First-principles data

Formula & Case & Method & F–Ta bond length [Å] & Length of the F-Ru bond to the substrate [Å] & Δz above the uppermost heavy atom of the adsorbate-free surface [Å] \\
\hline
Ru(0001)-(2×2) with 0.25 ML of O in hcp sites & F atom (bonded to Ta, and to Ru of the surface) of intact adsorbed TaF5, areal coverage of 0.99 per square nanometer & r2SCAN+rVV10 & 2.01 & 2.22 & 1.0 \\